[PBEsol] Ca-Zn-Ga-Al compound Ca2ZnGa3Al4 (P-4m2), neutral interstitial Ga, 30-atom supercell: density of states within about 0.4 eV of the Fermi energy = 0.309 states/eV per atom
[r2SCAN+D3(BJ)] tantalum niobium molybdenum sulfide (TaNb2MoS8) (Pmm2), neutral missing S atom (site 2 of 4), 24-atom supercell: density of states within about 0.4 eV of the Fermi energy = 0.407 states/eV per atom